Simulation summary

According to r2SCAN ΔSCF on r2SCAN+rVV10 geometries, a C atom (in a molecule with no bond to the surface; bonded to 2 C and S) of intact adsorbed PhSH on amorphous SiO2 with 4.1 Si-CH3 per nm² (coverage 0.69 per nm²) (remark: not checked against measurements; one small patch, and a learned potential made the glass) has a core-level C 1s binding-energy shift (relative to C bonded to 2 C and S in gaseous PhSH) of -1.04 eV, an initial-state part of the C 1s shift (relative to C bonded to 2 C and S in gaseous PhSH) of -0.25 eV and a final-state (screening) part of the C 1s shift (relative to C bonded to 2 C and S in gaseous PhSH) of -0.79 eV.